With r²SCAN+rVV10, we obtain for SrSnO3 (space group C2/m, monoclinic) a heat of formation of -2.43 eV/atom.
With GAM, we obtain for V3W2 (space group Fmmm, orthorhombic) an average DOS within approximately ±0.4 eV of the Fermi level of 1.101 states/eV per atom.
With TM, we obtain for MnGa (space group Cmcm, orthorhombic) (shear strain of +1.2% between the [100] and [010] directions) an average DOS within approximately ±0.2 eV of the Fermi level of 0.672 states/eV per atom, an average vF of 4.102 10⁵ m/s, a degree of spin polarisation around EF of -34.44 % and a maximum local spin moment of 3.157 μ_B.
Calculations on NbMoSe2Te2 (space group P3m1) with HSE06 (remark: doubtful: it includes the strain energy of another functional's geometry) yield a heat of formation of -0.63 eV/atom.